First-principles data

tetragonal HfGeO$_4$ (space group I4$_1$/amd, tetragonal)
functional: DFT-r2SCAN
net magnetization: 0.0 μ_B/atom

NiPd3 (space group I4/mmm)
functional: DFT-r2SCAN
net magnetization: 0.5 μ_B/atom

monoclinic Rb$_2$Hf$_3$Te$_6$ (space group C2/m, monoclinic)
functional: DFT-PBEsol
net magnetization: 0.0 μ_B/atom

hexagonal ZnTiO$_3$
functional: optB86b-vdW
net magnetization: 0.0 μ_B/atom

monoclinic Bi$_7$CoAl$_8$(BO$_3$)$_{16}$ (space group C2, monoclinic)
functional: DFT-r2SCAN
remark: the magnetic order is undecided
net magnetization: 0.1 μ_B/atom

hexagonal Ti$_2$Sn (space group P6$_3$/mmc, hexagonal)
functional: DFT-PBEsol
net magnetization: 0.0 μ_B/atom

cubic CaAu$_4$Sn$_{12}$ (space group Im$\bar{3}$, cubic)
functional: DFT-r2SCAN
net magnetization: 0.0 μ_B/atom

tetragonal MgZr$_4$N$_5$ (space group I4/m, tetragonal)
functional: DFT-PBEsol
net magnetization: 0.0 μ_B/atom